Simulation summary

r2SCAN+rVV10 run on SnBi4S7 [P-3m1], -2.4% uniaxial strain along [11-20] finished: cell length a = 4.023 Å, lattice parameter c = 22.27 Å, mass density = 6.372 g/cm³, avg. NN distance r_NN = 2.771 Å, minimum first-shell coordination distance d_min of S = 2.708 Å, maximum distance from S to its first-shell neighbors = 2.986 Å
r²SCAN run on Rb₂KTcO₄ [I4̄, no. 82], P = 7.5 GPa finished: cell length a = 6.261 Å, lattice parameter c = 6.928 Å, mass density = 4.548 g/cm³, avg. NN distance r_NN = 2.112 Å, minimum first-shell coordination distance d_min of Rb = 2.640 Å, maximum distance from Rb to its first-shell neighbors = 2.759 Å
r²SCAN run on Y₂ZnSb₄ [P4̄m2, no. 115] finished: cell length a = 4.278 Å, lattice parameter c = 10.10 Å, mass density = 6.560 g/cm³, avg. NN distance r_NN = 2.913 Å
HSE06 run on ordered Si₀.₅Sn₀.₅ [P6₃mc, no. 186] finished: cell length a = 4.246 Å, lattice parameter c = 20.82 Å, mass density = 4.499 g/cm³, avg. NN distance r_NN = 2.598 Å, minimum first-shell coordination distance d_min of Sn = 2.597 Å, maximum distance from Sn to its first-shell neighbors = 2.614 Å
HSE06 run on Pb₅CdS₅Se [P3m1, no. 156], +1% uniaxial deformation along [0001] finished: cell length a = 4.172 Å, lattice parameter c = 20.70 Å, mass density = 7.387 g/cm³, avg. NN distance r_NN = 2.926 Å, minimum first-shell coordination distance d_min of S = 2.786 Å, maximum distance from S to its first-shell neighbors = 3.015 Å
r²SCAN run on GeSiC [P3m1], at 1.5 GPa finished: cell length a = 3.324 Å, lattice parameter c = 8.670 Å, mass density = 4.513 g/cm³, avg. NN distance r_NN = 1.958 Å, minimum first-shell coordination distance d_min of Si = 1.893 Å, maximum distance from Si to its first-shell neighbors = 1.998 Å
PBEsol run on ordered Sn₀.₇₅Ge₀.₂₅Se [Cm, no. 8] finished: cell length a = 15.82 Å, b = 3.830 Å, lattice parameter c = 11.23 Å, mass density = 5.080 g/cm³, avg. NN distance r_NN = 2.658 Å, conventional-cell β = 134.4 deg
r²SCAN run on GaAlNAs [P222₁, no. 17], under biaxial strain of +1% in the (010) plane finished: cell length a = 5.080 Å, b = 4.986 Å, lattice parameter c = 5.115 Å, mass density = 4.758 g/cm³, avg. NN distance r_NN = 2.105 Å, minimum first-shell coordination distance d_min of Ga = 2.110 Å
r²SCAN run on ordered Zr₀.₂₅Ti₀.₇₅Au [P4mm, no. 99] finished: cell length a = 4.790 Å, lattice parameter c = 6.152 Å, mass density = 12.03 g/cm³, avg. NN distance r_NN = 2.762 Å
HSE06 run on CsK3Cl4 [Cmmm], +1.5% biaxial strain in the (010) plane finished: cell length a = 9.408 Å, b = 13.01 Å, lattice parameter c = 4.679 Å, mass density = 2.273 g/cm³, avg. NN distance r_NN = 3.212 Å, minimum first-shell coordination distance d_min of Cl = 3.136 Å
r²SCAN run on Ni₄AuGa₃ [P4/mmm, no. 123] finished: cell length a = 3.937 Å, lattice parameter c = 6.422 Å, mass density = 10.69 g/cm³, avg. NN distance r_NN = 2.497 Å
r²SCAN run on MgHgI2 [P63/mmc] finished: cell length a = 4.145 Å, lattice parameter c = 23.04 Å, mass density = 4.636 g/cm³, avg. NN distance r_NN = 3.213 Å
r²SCAN run on Hf₂MnRh [P4/mmm, no. 123], +1.6% uniaxial deformation along [110] finished: cell length a = 3.206 Å, lattice parameter c = 6.374 Å, mass density = 13.05 g/cm³, avg. NN distance r_NN = 2.729 Å, minimum first-shell coordination distance d_min of Mn = 2.707 Å, maximum distance from Mn to its first-shell neighbors = 2.750 Å
PBEsol run on yttrium diselenide [C2/m, no. 12] finished: cell length a = 9.299 Å, b = 4.408 Å, lattice parameter c = 7.531 Å, mass density = 5.337 g/cm³, avg. NN distance r_NN = 2.672 Å, Y–neighbour distance averaged over the 8 closest atoms = 3.068 Å
r²SCAN run on TiTa₃Nb₂N₆ [R32, no. 155] finished: cell length a = 5.120 Å, lattice parameter c = 16.55 Å, mass density = 11.41 g/cm³, avg. NN distance r_NN = 2.189 Å
r²SCAN run on MgHf₂Au₃ [P4/mmm, no. 123], P = 2.5 GPa finished: cell length a = 3.145 Å, lattice parameter c = 11.09 Å, mass density = 14.72 g/cm³, avg. NN distance r_NN = 2.874 Å, minimum first-shell coordination distance d_min of Au = 2.829 Å, maximum distance from Au to its first-shell neighbors = 3.145 Å